amorphous Ga-Zn-O with Ga:Zn = 1:1, O atom (bonded to 3 Zn at 1.88 to 1.94 Å), pristine structure from quench run 8
functional: HSE06 on r2SCAN geometries
remark: such values missed their lab check; a learned potential made the glass
C_Q (e²qQ/h) of ¹⁷O: 5.80 MHz

amorphous In-Zn-O with In:Zn = 5:1, O atom (bonded to 4 In at 2.18 to 2.29 Å), pristine structure from quench run 5
functional: DFT (r2SCAN)
remark: such values missed their lab check; a learned potential made the glass; the sign means little, as η is near 1
C_Q (e²qQ/h) of ¹⁷O: 2.09 MHz
ηQ: 1